(001)-oriented monoclinic HfO₂ on amorphous SiO₂, Si atom (bonded to 3 O at 1.60 to 1.66 Å and 1 Si at 2.38 Å; 1.4 Å from the defect's centre; 1.4 Å into the amorphous SiO2 from the interface) at an O vacancy (charge 0; 1.9 Å into the amorphous SiO2 from the interface) in a stack; r²SCAN ΔSCF on HSE06 geometries (remark: atoms' shifts narrowly missed their lab check; one small model of the interface; the frozen core made Si's shifts 12% too large in test molecules); E_B(Si 2p, with defect) − E_B(Si 2p, same atom without defect) -0.58 eV
rhombohedral perovskite LaAlO₃, silicon–vacancy defect pair (Si_Al–V_O), charge +1, atom: Si with 5 O at 1.81 to 1.83 Å, part of the defect; HSE06 ΔSCF on r²SCAN geometries (remark: such values missed their lab check; the frozen core may make Si's shifts 10 to 20% too large); Si 2p core-level binding energy shift relative to substitutional Si on the Al site in charge state +1 -1.04 eV
GaN capped with SiO₂ on its polar surfaces, Si atom (bonded to 3 O at 1.58 to 1.60 Å and 1 F at 1.68 Å; bonded to the added F; 2.0 Å into the amorphous SiO2 from the interface at the Ga face (0001) of GaN) at an O vacancy with added F (charge +1; 1.0 Å into the amorphous SiO2 from the interface at the Ga face (0001) of GaN) in a stack; HSE06 ΔSCF (remark: atoms' shifts narrowly missed their lab check; one small model of the interface; the frozen core made Si's shifts 12% too large in test molecules); E_B(Si 2p, with defect) − E_B(Si 2p, same atom without defect) 1.42 eV
(001)Si/Si₄O₅N₂ structure, Si atom (bonded to 1 S at 2.13 Å and 3 Si at 2.31 to 2.34 Å; bonded to the added S; 1.3 Å into the Si from the interface) at a Si dangling bond (backed by three Si, a model of the Pb1 centre) with added SH (charge 0; 0.4 Å into the Si from the interface) in a stack; PBEsol ΔSCF on HSE06 geometries (remark: atoms' shifts narrowly missed their lab check; one small model of the interface; the frozen core made Si's shifts 12% too large in test molecules); E_B(Si 2p, with defect) − E_B(Si 2p, same atom without defect) 0.29 eV; initial-state component of the Si 2p CLS vs. the same atom in the defect-free cell 0.39 eV; screening part of the defect-induced Si 2p core-level shift (same atom, with vs. without the defect) -0.10 eV